First-principles data

clean NiSi(010) slab (Miller indices referred to the Pnma cell with b shortest), surface Ni atom (bonded to 6 Si, and to Hf of the adsorbate; 1.3 Å below the adsorbate-free surface's top heavy atom; one of 2 alike) beside reacted HfI4 (split into HfI2 (on Ni and Si), I (on Ni) and I (on Si)), 0.89 nm⁻² coverage
functional: r2SCAN on r2SCAN+rVV10 geometries
remark: the thin slab distorts; the surface is metastable, as it has a lower form; other products may be lower
Bader charge of Ni (ground state): -0.40 e
Bader charge of Ni (with the core hole, counting its charge): -0.02 e
range of the initial-state Ni 2p3/2 shifts over the like atoms (highest less lowest): 0.13 eV

Ni atom inserted into amorphous La₂Hf₂O₇, q = 0, mean over supercells
functional: r²SCAN
remark: a learned potential made the glass
Bader charge of Ni (at the transition state of migration): 0.29 e
net spin moment (at the transition state of migration): 0.0 μB
distance from Ni to its nearest atom (at the transition state of migration): 1.96 Å
strain energy of the glass (at the transition state of migration): 0.86 eV

NbB2 in P6/mmm, Ni on B's site
functional: r²SCAN
Bader charge of Ni: -0.85 e
magnetic moment of Ni: 0 μB
relaxation volume: 6.6 Å³
shortest Ni-B distance: 1.91 Å

TiSi in No. 62, diffusion of interstitial Ni, b < c < a
functional: r²SCAN
Bader charge of Ni (at the transition state): -1.13 e
magnetic moment of Ni (at the transition state): 0 μB
relaxation volume (at the transition state): 16.0 Å³
shortest Ni-Ti distance (at the transition state): 2.07 Å
shortest Ni-Si distance (at the transition state): 2.15 Å